{"formula": "monoclinic tantalum trisulfide", "sg": "P21/m", "xc": "optB88-vdW", "density of states N(E) averaged over approximately EF ± 0.4 eV [states/eV per atom]": 0.123}
{"formula": "trigonal B4N3As", "sg": "P3m1", "xc": "PBEsol", "density of states N(E) averaged over approximately EF ± 0.4 eV [states/eV per atom]": 0.153}
{"formula": "Fe3CoB4", "sg": "Pm", "xc": "PBE", "density of states N(E) averaged over approximately EF ± 0.4 eV [states/eV per atom]": 0.738, "spin polarization near the Fermi level [%]": -57.46, "maximum site-projected spin moment [μB]": 1.295}
{"formula": "rhombohedral TaNbCN", "sg": "R3m", "case": "Zr atom occupying a Nb lattice site, 1 in 7", "xc": "r2SCAN", "density of states N(E) averaged over approximately EF ± 0.4 eV [states/eV per atom]": 0.288}
{"formula": "TaW5N6", "sg": "P3m1", "case": "O substituting for N (site 1 of 6), 5.56% O", "xc": "PBE", "density of states N(E) averaged over approximately EF ± 0.4 eV [states/eV per atom]": 0.668}
{"formula": "tetragonal CSi7", "sg": "P-4m2", "case": "P atom occupying a C lattice site, 1 in 4", "xc": "r2SCAN", "density of states N(E) averaged over approximately EF ± 0.4 eV [states/eV per atom]": 0.101}
{"formula": "rhombohedral Hf2TaWC3", "sg": "R3m", "case": "Nb atom occupying a Ta lattice site, 1 in 4", "xc": "PBE", "density of states N(E) averaged over approximately EF ± 0.4 eV [states/eV per atom]": 0.466}
{"formula": "orthorhombic Hf3TiC4", "sg": "Cmmm", "case": "Zr atom occupying a Ti lattice site, 1 in 4", "xc": "r2SCAN", "density of states N(E) averaged over approximately EF ± 0.4 eV [states/eV per atom]": 0.128}
{"formula": "orthorhombic TiW", "sg": "Cmmm", "xc": "RPBE", "density of states N(E) averaged over approximately EF ± 0.4 eV [states/eV per atom]": 1.198}
{"formula": "Co3S4", "sg": "I41/amd", "case": "Ga substituting for Co (4-fold site), 1 in 12", "xc": "PBEsol", "density of states N(E) averaged over approximately EF ± 0.4 eV [states/eV per atom]": 0.618, "net spin magnetic moment per cell [μB]": 0.013, "maximum site-projected spin moment [μB]": 0.007}
{"formula": "cubic Li2AgAl", "sg": "F-43m", "xc": "r2SCAN", "density of states N(E) averaged over approximately EF ± 0.4 eV [states/eV per atom]": 0.320}
{"formula": "CuCrTiS4", "sg": "Imma", "xc": "BLYP", "density of states N(E) averaged over approximately EF ± 0.4 eV [states/eV per atom]": 0.261, "spin polarization near the Fermi level [%]": 33.19, "maximum site-projected spin moment [μB]": 2.705}